gallium(III) arsenide (GaAs), Ru interstitial defect (Ruᵢ)
functional: hybrid DFT (HSE06)
remark: a lower state may be missing; this method missed its lab check on levels
ZPL (e⁻ capture at q = +1): 0.78 eV
dFC (electron capture, initial charge state +1): 0.20 eV
mean phonon energy ħω for electron capture at q = +1: 20 meV
lower limit on the Huang–Rhys factor for electron capture by a center of charge +1: 10.1
classical barrier for nonradiative electron capture in the +1 charge state: 0.41 eV
Eem (radiative e⁻ capture, initial charge +1): 0.58 eV

aluminum nitride (AlN), W-on-Al substitution (W_{Al})
functional: DD-RSH-CAM
ZPL (e⁻ capture at q = +2): 3.69 eV
dFC (electron capture, initial charge state +2): 0.83 eV
mean phonon energy ħω for electron capture at q = +2: 98 meV
lower limit on the Huang–Rhys factor for electron capture by a center of charge +2: 8.5
classical barrier for nonradiative electron capture in the +2 charge state: 2.47 eV
Eem (radiative e⁻ capture, initial charge +2): 2.86 eV

wurtzite CdS (space group P63mc), P on S's site
functional: hybrid DFT (HSE06)
remark: a charge may not be stable; not checked against measurements
ZPL (e⁻ capture at q = 0): 1.42 eV
dFC (electron capture, initial charge state 0): 0.43 eV
mean phonon energy ħω for electron capture at q = 0: 26 meV
lower limit on the Huang–Rhys factor for electron capture by a center of charge 0: 16.7
classical barrier for nonradiative electron capture in the 0 charge state: 0.57 eV
Eem (radiative e⁻ capture, initial charge 0): 0.99 eV

monoclinic YAl₃N₄ (space group Cm, No. 8), C interstitial defect (Cᵢ), alloy with ordered site occupancies
functional: DD-RSH-CAM
remark: a lower state may be missing; this method missed its lab check on levels
ZPL (e⁻ capture at q = +2): 2.13 eV
dFC (electron capture, initial charge state +2): 1.79 eV

cubic carbon (C) (space group Fd-3m, No. 227), Be substitutional (Be_{C})
functional: r2SCAN with HSE06 band edges
remark: an unsure finite-size correction
ZPL (e⁻ capture at q = -1): 2.92 eV
dFC (electron capture, initial charge state -1): 0.24 eV
mean phonon energy ħω for electron capture at q = -1: 136 meV
lower limit on the Huang–Rhys factor for electron capture by a center of charge -1: 1.8
classical barrier for nonradiative electron capture in the -1 charge state: 7.52 eV
spectral width of the emission at T = 300 K (e⁻ capture, initial q = -1): 0.43 eV

zinc-blende GaP (space group F-43m), Co on Ga's site
functional: r2SCAN with HSE06 band edges
remark: this method missed its lab check on levels
ZPL for capture of a valence-band hole (initial charge state -2): 1.93 eV
Franck–Condon relaxation energy on hole trapping by the -2 charge state: 0.22 eV
mean energy of the phonons coupled to hole capture by a centre of charge -2: 28 meV
lower bound on the HR factor for hole capture at charge -2: 7.8
classical barrier for nonradiative hole capture in charge state -2: 3.42 eV
luminescence band width at 300 K for capture of a hole by the defect with charge -2: 0.26 eV

zinc telluride (ZnTe), Si-on-Zn substitution (Si_{Zn})
functional: hybrid DFT (HSE06)
remark: a charge may not be stable
ZPL (e⁻ capture at q = +1): 1.27 eV
dFC (electron capture, initial charge state +1): 0.49 eV
Eem (radiative e⁻ capture, initial charge +1): 0.78 eV
spectral width of the emission at T = 300 K (e⁻ capture, initial q = +1): 0.38 eV

gallium antimonide (GaSb), Ru-on-Ga substitution (Ru_{Ga})
functional: hybrid DFT (HSE06)
remark: an unsure finite-size correction
ZPL (e⁻ capture at q = +1): 0.71 eV

aluminum arsenide (AlAs), B-on-As substitution (B_{As})
functional: hybrid DFT (HSE06)
ZPL (e⁻ capture at q = -1): 1.28 eV
dFC (electron capture, initial charge state -1): 0.32 eV
mean phonon energy ħω for electron capture at q = -1: 45 meV
lower limit on the Huang–Rhys factor for electron capture by a center of charge -1: 7.0
classical barrier for nonradiative electron capture in the -1 charge state: 0.73 eV
Eem (radiative e⁻ capture, initial charge -1): 0.96 eV

zinc(II) oxide (ZnO), Ru interstitial defect (Ruᵢ)
functional: hybrid DFT (HSE06)
remark: a lower state may be missing; this method missed its lab check on levels
ZPL (e⁻ capture at q = +3): 1.55 eV
dFC (electron capture, initial charge state +3): 0.84 eV
mean phonon energy ħω for electron capture at q = +3: 64 meV
lower limit on the Huang–Rhys factor for electron capture by a center of charge +3: 13.1
classical barrier for nonradiative electron capture in the +3 charge state: 0.15 eV
Eem (radiative e⁻ capture, initial charge +3): 0.71 eV

monoclinic GaAl₇N₈ (space group Cm, No. 8), Ni-on-Ga substitution (Ni_{Ga}), alloy with ordered site occupancies
functional: DD-RSH-CAM
remark: this method missed its lab check on levels
ZPL (e⁻ capture at q = 0): 3.69 eV
dFC (electron capture, initial charge state 0): 0.84 eV
mean phonon energy ħω for electron capture at q = 0: 91 meV
lower limit on the Huang–Rhys factor for electron capture by a center of charge 0: 9.2
classical barrier for nonradiative electron capture in the 0 charge state: 2.43 eV
Eem (radiative e⁻ capture, initial charge 0): 2.85 eV

α-aluminium fluoride, Sn-on-Al substitution (Sn_{Al})
functional: hybrid DFT (HSE06)
remark: this method missed its lab check on levels
ZPL for capture of a valence-band hole (initial charge state 0): 6.51 eV
Franck–Condon relaxation energy on hole trapping by the 0 charge state: 2.17 eV
mean energy of the phonons coupled to hole capture by a centre of charge 0: 73 meV
lower bound on the HR factor for hole capture at charge 0: 29.9
classical barrier for nonradiative hole capture in charge state 0: 2.18 eV
peak photon energy emitted if hole capture by the 0 charge state is radiative: 4.34 eV

t-hafnia, Fe interstitial defect (Feᵢ)
functional: r2SCAN with HSE06 band edges
remark: a lower state may be missing
ZPL (e⁻ capture at q = +3): 3.59 eV
dFC (electron capture, initial charge state +3): 1.06 eV
mean phonon energy ħω for electron capture at q = +3: 65 meV
lower limit on the Huang–Rhys factor for electron capture by a center of charge +3: 16.3
classical barrier for nonradiative electron capture in the +3 charge state: 1.51 eV
spectral width of the emission at T = 300 K (e⁻ capture, initial q = +3): 0.67 eV

tetragonal perovskite BTO, Si-on-Ba substitution (Si_{Ba})
functional: hybrid DFT (HSE06)
remark: the perfect host is probably unstable at 0 K
ZPL for capture of a valence-band hole (initial charge state +1): 3.03 eV
Franck–Condon relaxation energy on hole trapping by the +1 charge state: 1.55 eV
mean energy of the phonons coupled to hole capture by a centre of charge +1: 65 meV
lower bound on the HR factor for hole capture at charge +1: 24.0
classical barrier for nonradiative hole capture in charge state +1: 0.36 eV
peak photon energy emitted if hole capture by the +1 charge state is radiative: 1.49 eV

alpha-gallium(III) oxide (space group R-3c, No. 167), Mo interstitial defect (Moᵢ)
functional: r2SCAN with HSE06 band edges
remark: a lower state may be missing; an unsure finite-size correction; the guest may have taken a host atom's site
ZPL (e⁻ capture at q = +5): 2.72 eV
dFC (electron capture, initial charge state +5): 1.02 eV
mean phonon energy ħω for electron capture at q = +5: 81 meV
lower limit on the Huang–Rhys factor for electron capture by a center of charge +5: 12.6
classical barrier for nonradiative electron capture in the +5 charge state: 0.71 eV
spectral width of the emission at T = 300 K (e⁻ capture, initial q = +5): 0.71 eV

tetragonal zirconium dioxide (ZrO₂) (space group P4₂/nmc, No. 137), As-on-O substitution (As_{O})
functional: r2SCAN with HSE06 band edges
remark: this method missed its lab check on levels
ZPL for capture of a valence-band hole (initial charge state -1): 3.17 eV
Franck–Condon relaxation energy on hole trapping by the -1 charge state: 0.97 eV
mean energy of the phonons coupled to hole capture by a centre of charge -1: 52 meV
lower bound on the HR factor for hole capture at charge -1: 18.8
classical barrier for nonradiative hole capture in charge state -1: 1.24 eV
luminescence band width at 300 K for capture of a hole by the defect with charge -1: 0.61 eV